First-principles data

With r2SCAN+rVV10, we obtain for triclinic Ga2Si4O11 in P-1 a formation energy of -2.70 eV per atom.